First-principles data

When a nanosheet of Pb2Sn2S3O is calculated with HSE06@PBE, the ionisation energy is 4.80 eV. We ran PBEsol on GaAlN2 (P3m1) and found that its ΔHf is -1.07 eV atom⁻¹. When a H_i[0] center in Ti3Pt (Pm-3n) (32-atom cell, Ti-rich) is calculated with PBE, the defect formation energy is -0.51 eV. We ran r2SCAN on ilmenite CdSnO3 (R-3) and found that its atomic volume is 13.1 Å³ per atom. When a sheet of alpha-HgI2 (P42/nmc) (3 layers) is calculated with GLLB-SC, the CBM effective mass is 0.27 m0. We ran revTPSS on a (110)-oriented thortveitite-type magnesium pyroarsenate surface (5.1 Å film) (remark: doubtful: it includes the strain energy of another functional's geometry) and found that its specific surface energy is 0.58 J/m². When an In_Sn center (site 3 of 4) in Au3Cu5Sn8 (P2/m) (1 in 16) is calculated with r2SCAN, the N(E) within ~0.4 eV of EF is 0.325 states/eV per atom. When a (110)-oriented YPdGe surface (F-43m) (6.8 Å film) is calculated with PBEsol, the calculated band gap Eg is 0.00 eV.